DFT results

We ran r²SCAN+rVV10 on polar orthorhombic (Pca21) ZrO2 with Y on 6.25% of the cation sites and compensating vacancies on 1.56% of the O sites, with the dopants filling adjacent cation planes in turn, normal to the polar phase's c axis (stress-free, Zr30Y2O63 cell, single domain, axis 1 the long one and 3 along the polarization as counted from fluorite) (remark: not checked against measurements) and found that its elastic modulus C11 is 347 GPa, its elastic modulus C22 is 397 GPa, its elastic modulus C33 is 398 GPa, its elastic modulus C23 is 136 GPa, its elastic modulus C13 is 111 GPa and its elastic modulus C12 is 143 GPa.
We ran RPBE on epitaxial Al strained to the in-plane lattice of Mo(100) (remark: the same calculation in r2SCAN+rVV10 missed its lab check on wetting) and found that its ΔEf (ML 1) per atom vs. unstrained bulk metal, negative for wetting is -1.54 eV, its differential formation energy per atom of monolayer 2 (reference: unstrained bulk metal) is 0.13 eV, its differential formation energy per atom of monolayer 3 (reference: unstrained bulk metal) is -0.18 eV, its formation energy of the first monolayer per unit area, from the bulk metal and the bare substrate is -2.44 J/m^2, its Eb per atom at 1 ML vs. free atoms (positive = bound) is 4.69 eV and its energy per film atom to move the first monolayer from on top of the substrate to just below its top layer is 1.76 eV.
When 4-atom W nanocluster on ML h-BN (unreacted adsorbed state) is calculated with PBEsol (remark: the same calculation in r2SCAN+rVV10 missed its lab check; the flat form isn't level), the energy of the heaped or upright form less the flat-lying form is -0.09 eV.
We ran B2GP-PLYP-D3(BJ)//ωB97X-D3(BJ) on Br⁻ production by DEA to gas-phase SnClBr2 with SnClBr as the neutral fragment (remark: not checked against measurements) and found that its thermodynamic threshold energy at 0 K is -1.90 eV.